orthorhombic Si₁₃C (#44); HISS; calculated maximum bandgap in the neighbourhood of the Fermi energy 0.735 eV; calculated E_LUMO − E_HOMO 0.735 eV
trigonal Zr₂N₂S(112̄0) slab (#164), thickness t = 5.4 Å; HLE17; EA 3.93 eV
monoclinic LaZnGa₃(001) slab (#11), thickness t = 17.1 Å; GGA-PBEsol; electron work function 4.47 eV
trigonal TaSeTe (#156), 2D sheet, 4-layer-thick film; r2SCAN+D3(BJ); average distance from each atom to its closest neighbor 2.659 Å; geometric thickness (center to center of the outermost atoms) 23.32 Å; average layer-to-layer distance 6.629 Å
monoclinic Sc₅S₂ (#15); HSE; calculated E_gap 0.00 eV
Pb3Sn2Se2Te3 (C2/m), (100) surface, 6.4 Å film; HSE12; calculated E_gap 0.60 eV
orthorhombic MgCd₂SSe₂(001) slab (#71), thickness t = 11.7 Å; BLYP; ionization potential 5.05 eV
tetragonal LaPd₄In₂ (#139); LDA; DOS within ~0.4 eV of E_F 0.436 states/eV per atom
trigonal Pt₄CuAg₃Bi₈ (#164); optB88-vdW (remark: doubtful: it includes the strain energy of another functional's geometry); formation energy referenced to the P3̄m1 phases of PtAgBi₂ and PtCuBi₂ 9.399 meV atom⁻¹
monoclinic GaAlNP (#8), S(P) (site 2 of 3), site fraction 1/9; PET-MAD-S 1.6 (machine-learned potential); substitution energy -1.35 eV
monoclinic CuBiO₃(001) slab (#14), thickness t = 8.4 Å; HSE; EA 4.42 eV
Hf3TiS4Se4 (Cm), sheet, 2 layers; MVS; conduction-band effective mass 0.56 m_e
monoclinic ordered K₀.₅Na₀.₅NbO₃ (#6), Sr(K), site fraction 1/4; HSE (remark: doubtful: it includes the strain energy of another functional's geometry); substitution energy -1.93 eV
trigonal Cd₅HgSe₃Te₃ (#156), S(Se) (site 1 of 3), site fraction 1/9; HSE; calculated maximum bandgap in the neighbourhood of the Fermi energy 0.636 eV; calculated E_LUMO − E_HOMO 0.636 eV
monoclinic La₃Ru₂Zn₉ (#12), Ca(La) (17-fold site), site fraction 1/6; r2SCAN+D3(BJ); substitution energy 0.56 eV
HP-LaPdSn; HISS; DOS within ~0.2 eV of E_F 0.224 states/eV per atom